Calculated properties

HSE06 gives RbAg2Sc3Te6 in C2/m a calculated band gap of 1.1 eV. Meep, on r²SCAN predicts that orthorhombic TiZn4 in Imma has a wire-grid extinction ratio at 193 nm of 11.2 dB and a wire-grid transmittance at 193 nm of 31 %. HSE06 predicts that FeTiTe in F-43m has a calculated least direct gap of 2.63 eV and a calculated band gap with spin-orbit coupling of 2.01 eV. r2SCAN gives wurtzite ZnO in P63mc a hydrostatic piezoelectric coefficient of 0.1 pC/N, a least principal strain coefficient in a field along the polar axis of -5.9 pC/N, a largest piezoelectric shear coefficient of 16.7 pC/N and a largest coupling of a shear thickness vibration of 14.4 %.